Simulation summary

1. SnGeO4 (space group P-42_1m, no. 113): HSE06 calculated band gap 3.1 eV
2. (11-20) Al3CuHf2 surface (space group R-3m, no. 166): r2SCAN surface energy 2.0 J/m²